HfZrO<sub>4</sub> (Pc), defect pair of a vacancy on the O sublattice and a W-on-Hf substitution, polar orthorhombic phase, Hf and Zr in alternate (001) planes, charge +1, spin 1/2, on the O site with 2 Hf and 2 Zr at a mean 2.19 Å, about C1 symmetry, nucleus: W with 6 O at 1.94 to 2.16 Å, part of the defect and with the most spin | HSE (remark: transition-metal guests' couplings missed their lab check; much of the isotropic part may be the PAW potential's error; the PAW potential made test molecules' isotropic parts too large; the orbital term is left out, and may be large; the isotropic part lacks core polarization; in a test radical the isotropic part was over 25% off the all-electron value) | principal ¹⁸³W hyperfine coupling constant (smallest in magnitude): -119 MHz | principal ¹⁸³W hyperfine coupling constant (second largest in magnitude): -122 MHz | A(¹⁸³W) principal value (largest in magnitude): -217 MHz